ωB97M-V/C-PCM//B3LYP-D4 run on Si–Si bond cleavage by water in the presence of aqueous ethylenediamine in the Si model cluster Si(OH)3-SiH3, 3 additional explicit H₂O, etchant at 1 mol L⁻¹, associative reaction path (remark: this method missed its lab check; the change with temperature is unreliable) finished: log10 of the Eyring rate per bond in s⁻¹ (80 °C, 1 mol/L of etchant) = 4.7
r2SCAN + harmonic transition-state theory run on an extra N atom in amorphous Ru50Ta50, mean over cells, no tunneling (remark: not checked against measurements; for H in metallic glasses such barriers are mostly above the measured ones; a learned potential made the glass; may be off by several orders of magnitude) finished: log10 of the diffusivity in m²/s (25 °C) = -36.9, log10 of the diffusivity in m²/s (100 °C) = -30.8, log10 of the diffusivity in m²/s (400 °C) = -20.0